DFT results

- Cu1 F12 Pt2 [P-1]: r2SCAN+rVV10 modulus of rigidity 20.7 GPa, Young's modulus of elasticity 52.4 GPa, Poisson ratio (ν) 0.27, ρ 6.32 g/cm³, K 36.9 GPa, A^U 0.35
- ScHf2Zn [I4/mmm]: r2SCAN interband part of Im ε(ω) at a photon energy of 3 eV 12, interband part of Im ε(ω) at a photon energy of 5 eV 8.6
- RbBa4P3O [I4/mcm]: r2SCAN+rVV10 bulk modulus 35 GPa
- Al1 Mn1 Ru1 Ti1 [F-43m]: r2SCAN formation energy from the elements -0.58 eV atom⁻¹
- B1 In1 Ir1 Ni2 [P4/mmm]: r2SCAN fractional change in magnetic moment per fractional change in volume 9.76, K 198 GPa
- Al3 La2 Pd1 [P6<sub>3</sub>/mmc]: r2SCAN interband part of Im ε(ω) at a photon energy of 0.5 eV 67, interband part of Im ε(ω) at a photon energy of 0.75 eV 50, interband part of Im ε(ω) at a photon energy of 1 eV 39, interband part of Im ε(ω) at a photon energy of 1.25 eV 35, interband part of Im ε(ω) at a photon energy of 1.5 eV 27, interband part of Im ε(ω) at a photon energy of 2 eV 25
- Cu2 Mg1 O12 Si4 [P-1]: r2SCAN 24 component of the elastic stiffness tensor in Voigt notation 11.8 GPa, 25 component of the elastic stiffness tensor in Voigt notation -0.8 GPa, 26 component of the elastic stiffness tensor in Voigt notation 38.5 GPa, 34 component of the elastic stiffness tensor in Voigt notation 27.0 GPa, 35 component of the elastic stiffness tensor in Voigt notation -36.4 GPa, 36 component of the elastic stiffness tensor in Voigt notation 10.9 GPa
- RbLuZnSe3 [Cmcm]: r2SCAN+rVV10 m*<sub>h</sub>,a 0.24 mₑ, hole mass parallel to the c-axis 1.8 mₑ, m<sub>h</sub>* along b 3.4 mₑ
- Er1 H8 K1 N4 [C2/c]: r2SCAN number of 1s electrons per hydrogen atom in filled states 0.4, barycentre of the filled part of the H 1s band referenced to the valence band edge E<sub>v</sub> -5.56 eV
- Ag1 Au2 Mg4 [R-3m]: r2SCAN number of 4d electrons per silver atom in filled states 9.9, occupied Ag 4d band centre relative to E<sub>F</sub> -5.42 eV, number of 5d electrons per gold atom in filled states 9.8, occupied Au 5d band centre relative to E<sub>F</sub> -5.19 eV
- LaRuGeSi2 [I4mm]: r2SCAN interband part of Im ε(ω) at a photon energy of 0.5 eV 16, interband part of Im ε(ω) at a photon energy of 0.75 eV 24, interband part of Im ε(ω) at a photon energy of 1 eV 43, interband part of Im ε(ω) at a photon energy of 1.25 eV 24, interband part of Im ε(ω) at a photon energy of 1.5 eV 33, interband part of Im ε(ω) at a photon energy of 2 eV 24
- Pd1 Ti2 Zn5 [I4/mmm]: r2SCAN bulk modulus 122 GPa